Simulation summary

Task: estimate the HSE06+D3(BJ) result for a substitutional titanium impurity at the hafnium site (Ti<sub>Hf</sub>) (site 1 of 2) in Hf<sub>4</sub>TaSe<sub>10</sub> in P-1 (substitution level 1/8) (remark: doubtful: it includes the strain energy of another functional's geometry).
Answer: substitution energy 0.83 eV

Q: What does HSE06 give for a substitutional beryllium impurity at the magnesium site (Be<sub>Mg</sub>) in MgCd<sub>2</sub>ZnTe<sub>4</sub> in Pmm2 (substitution level 1/4) (remark: doubtful: it includes the strain energy of another functional's geometry)?
A: The substitution energy is 1.33 eV.

Task: estimate the r2SCAN result for a substitutional copper impurity at the gold site (Cu<sub>Au</sub>) in Pd<sub>2</sub>AuSe<sub>3</sub> in P-3m1 (substitution level 1/6).
Answer: substitution energy 0.28 eV

Task: estimate the BEEF-vdW result for a substitutional phosphorus impurity at the oxygen site (P<sub>O</sub>) (next to 4 Cu) in Ag<sub>2</sub>Cu<sub>2</sub>O<sub>3</sub> in Fddd (substitution level 1/12) (remark: doubtful: it includes the strain energy of another functional's geometry).
Answer: substitution energy 1.42 eV

Q: What does PBEsol give for a substitutional tin impurity at the aluminum site (Sn<sub>Al</sub>) in G-phase MnAl<sub>12</sub> (substitution level 1/24)?
A: The substitution energy is 0.59 eV.

Task: estimate the r2SCAN+SOC result for Hf substituting for Sc in ScCuIn in P63/mmc (1 in 12) (remark: doubtful: it includes the strain energy of another functional's geometry).
Answer: substitution energy 0.67 eV

Q: What does r2SCAN give for a substitutional mercury impurity at the indium site (Hg<sub>In</sub>) in fluorite-type PtIn<sub>2</sub> (substitution level 1/16)?
A: The substitution energy is 0.82 eV.

Task: estimate the HSE06 result for a substitutional tantalum impurity at the indium site (Ta<sub>In</sub>) in Ni<sub>3</sub>In in P6<sub>3</sub>/mmc (substitution level 1/6) (remark: doubtful: it includes the strain energy of another functional's geometry).
Answer: substitution energy -0.34 eV

Q: What does PBEsol give for Cs substituting for Ba in Li2BaCaP2 in P-3m1 (1 in 4)?
A: The substitution energy is 2.44 eV.

Q: What does HSE06 give for In substituting for Sn in Pb4SnSeTe4 in R-3m (1 in 4)?
A: The substitution energy is 0.20 eV.

Q: What does LDA give for a substitutional chlorine impurity at the selenium site (Cl<sub>Se</sub>) (site 2 of 4) in a sheet of Hf<sub>2</sub>ZrTiSe<sub>8</sub> (substitution level 1/16) (remark: doubtful: it includes the strain energy of another functional's geometry)?
A: The substitution energy is -1.14 eV.

Task: estimate the r2SCAN+D3(BJ)-ATM result for a substitutional tantalum impurity at the zinc site (Ta<sub>Zn</sub>) in 2H-zinc monoselenide (substitution level 1/24) (remark: doubtful).
Answer: substitution energy 3.59 eV

Q: What does r2SCAN give for a substitutional carbon impurity at the nitrogen site (C<sub>N</sub>) (next to 1 Hf and 5 Ti) in ordered Hf<sub>0.25</sub>Ti<sub>0.75</sub>N in I4/mmm (substitution level 1/16)?
A: The substitution energy is 1.48 eV.

Q: What does PBEsol give for a substitutional hafnium impurity at the tantalum site (Hf<sub>Ta</sub>) in LiTaCoGa in F-43m (substitution level 1/8)?
A: The substitution energy is -0.13 eV.

Task: estimate the r2SCAN+D3(BJ) result for Sb substituting for Si in V4C2Si in Cmcm (1 in 6).
Answer: substitution energy 2.12 eV

Task: estimate the r2SCAN result for Bi substituting for S (next to 3 Pt) in a sheet of VPt3S2Se6 (1 in 6).
Answer: substitution energy 0.99 eV